Crystal	Space group	experimental value	Functional	K$_{0}$ [GPa]
Mg$_{3}$Rh$_{2}$Au	P4/mmm	-	DFT-r2SCAN	116
TiCrP	P-62m	-	DFT-r2SCAN	208
HfPd$_{6}$Bi	P4/mmm	-	DFT-r2SCAN	159
CaCoRuGe$_{2}$	I$\bar{4}$m2	-	DFT-r2SCAN	104
ScRhAs	P$\bar{6}$2m	-	DFT-r2SCAN	158
CrFeCo$_{2}$	P4/mmm	-	DFT-r2SCAN	163
Ti$_{2}$BiSb$_{3}$	Fmm2	-	DFT-r2SCAN	90
BaSrSeS	R3m	-	r2SCAN+rVV10	46
LaPd$_{12}$	I4/mmm	-	DFT-r2SCAN	157
MnPd5Al	P4/mmm	-	DFT-r2SCAN	149
CaLaMgGa	F-43m	-	DFT-r2SCAN	40
Ni$_{2}$MnGa	C2/m	Ni2MnGa (L2_1, Fm-3m): bulk modulus 146 GPa	DFT-r2SCAN	168